Simulation summary

formula & space group & system & functional & remark & result \\
\hline
HI* + O* → OH* + I* on NiAl (110), mixed Al–Ni terminated surface & - & - & RPBE//rev-vdW-DF2 & no saddle, as the path falls straight to the products & energy of the proposed path's top above the separately adsorbed reactants 0.03 eV \\
gas-phase dissociation SiMe3(NiPr2) → SiMe3 + NiPr2 & - & - & PBE0-D3(BJ)//ωB97X-D3(BJ) & not checked against measurements & bond dissociation energy at 0 K 3.71 eV \\
gas-phase dissociative ionization e⁻ + ZnMe2 → ZnMe⁺ + CH3 + 2 e⁻ & - & - & CCSD(T)//ωB97X-D3(BJ) & not checked against measurements & thermochemical threshold energy at 0 K 10.47 eV \\
gas-phase reaction SbH2Me → SbH2 + Me & - & - & CCSD(T)//PBE0-D3(BJ) & - & bond dissociation enthalpy at 298 K 236.5 kJ/mol \\
gas-phase dissociative electron attachment e⁻ + Ru(allyl)(CO) → Ru(allyl)⁻ + CO & - & - & ωB97M-V//ωB97X-D3(BJ) & not checked against measurements; a ground state's spin is unsure; spin-contaminated; lacks the spin-orbit correction & thermochemical threshold energy at 0 K 1.69 eV \\
bare cubic TaN(100), distorted & - & etch step *NH + HCl(g) → Cl (on 1 Ta) + *NH-H (HCl splitting its H-Cl bond; once the site has reacted with 1 HCl), 1.54 nm² slab cell & RPBE//r2SCAN+rVV10 & not checked against measurements; a barrierless path may exist; its electronic state is in doubt; the ideal slab's distortion is peculiar to this cell & activation barrier (from the adsorbed state) 0.31 eV; transition-state energy (relative to the separated reactants) 0.49 eV; reverse barrier 2.21 eV; overall barrier (largest rise from any state to a later one) 0.49 eV \\
interstitial H in amorphous In-Ga oxide (In:Ga = 1:2) & - & mean over sites & r2SCAN & a learned potential made the glass; probably too shallow; leaves out levels buried in the valence band, so may be too shallow & filled Kohn-Sham level of H relative to the conduction band minimum (charge -1) -1.52 eV \\
alpha-quartz SiO2 & P3221 & N on O's site, in its lowest form at each charge & HSE06 & not checked against measurements & change in formation energy at a hydrostatic volume change of -1.5% (charge -1, Fermi level at the valence band top) 14 meV; change in formation energy at a hydrostatic volume change of +1.5% (charge -1, Fermi level at the valence band top) -18 meV; change in formation energy at -2% biaxial strain in the (001) plane (charge -1, Fermi level at the valence band top) 47 meV; change in formation energy at +2% biaxial strain in the (001) plane (charge -1, Fermi level at the valence band top) -64 meV; change in formation energy at -1% strain under uniaxial stress along [100] in the most favourable orientation (charge -1, Fermi level at the valence band top) 6 meV; change in formation energy at +1% strain under uniaxial stress along [100] in the most favourable orientation (charge -1, Fermi level at the valence band top) -32 meV \\
reaction HCl* → Cl* + H* on Si-terminated tetragonal MoSi2(112) precovered with 4.8 Cl per nm² & - & slab cell with a surface area of 1.24 nm² & r2SCAN+rVV10//rev-vdW-DF2 & the same calculation in rev-vdW-DF2 missed its lab check on clean surfaces' barriers; the surface itself rearranges; the layer rearranges into a higher form than its reference, and a lower one may exist & activation barrier from the adsorbed reactant 0.47 eV; reverse activation barrier from the separately adsorbed products 1.55 eV; energy of the transition state relative to the gas-phase reactant 0.23 eV; energy of the transition state less that on the clean surface, both relative to the gas 0.28 eV \\
intermediate in the aqueous cleavage of the Si-N bond of Si(OSi(OH)3)(OH)2-NHSiH3 (a cluster model of nitride with silica on it) by H3PO4 & - & 3 further explicit waters, etchant at 1 mol/L, associative path; at this point: adduct & ωB97M-V/SMD//B3LYP-D4 & - & Si-N Wiberg bond order (bond to the leaving group) 0.40; intrinsic atomic orbital charge on the central Si 1.86 e; intrinsic atomic orbital charge on the leaving N -0.94 e \\
clean Ru(0001) & - & dicarbonyl(cyclopentadienyl)cobalt adsorbed on a full inhibitor layer of butanethiol (bound by BuSH → C4H9S* + ½ H2; 5.7 per nm²), less one molecule per cell,, in-plane cell area 1.57 nm² & optB88-vdW//r2SCAN+rVV10 & not checked against measurements; it binds more strongly between the inhibitors & molecular adsorption energy (negative if bound) -0.75 eV \\
amorphous In-Ga-Zn-O (In:Ga:Zn = 1:1:2) & - & Zn atom (bonded to 5 O; to 4 O without the defect; 3.89 Å from the defect) at an O vacancy holding one H (charge +1; as H on metal; the missing O was bonded to 1 In, 1 Ga and 2 Zn; nearest metals Zn at 1.9 Å, Ga at 1.9 Å, In at 2.2 Å, Zn at 2.4 Å and In at 3.4 Å) & r2SCAN & such values missed their lab check; a learned potential made the glass & quadrupole coupling C_Q of ⁶⁷Zn 15.6 MHz; field-gradient asymmetry η 0.12 \\
amorphous In-Ga-Zn-O (In:Ga:Zn = 2:1:1) & - & O atom (bonded to 3 In and 1 Ga at 1.93 to 2.26 Å), defect-free quenched configuration #6 & r2SCAN & such values missed their lab check; a learned potential made the glass & quadrupole coupling C_Q of ¹⁷O 1.71 MHz; field-gradient asymmetry η 0.31 \\
gas-phase reaction HfEt4 + NH3 → HfEt3(NH2) + C2H6 & - & - & CCSD(T)//PBE0-D3(BJ) & not checked against measurements & reaction enthalpy at 298 K -129.9 kJ/mol \\
2H-tungsten(IV) sulfide & P63/mmc & hydrogen in an interstitial position, 2H polytype, at the measured lattice, charge +1, atom: S with 3 W at 2.40 to 2.44 Å, 2.4 Å from the defect & PBEsol ΔSCF on r2SCAN geometries & such values missed their lab check, which had only other elements & core-level S 2p binding-energy shift (relative to the perfect crystal) 0.52 eV \\
gas-phase dissociative ionization e⁻ + Ir(Me-amd)(C2H4)2 → Ir(C2H4)2 + Me-amd⁺ (rearranged) + 2 e⁻ & - & Me-amd: N,N'-dimethylacetamidinato & B2GP-PLYP-D3(BJ)//ωB97X-D3(BJ) & not checked against measurements & thermochemical threshold energy at 0 K 11.89 eV \\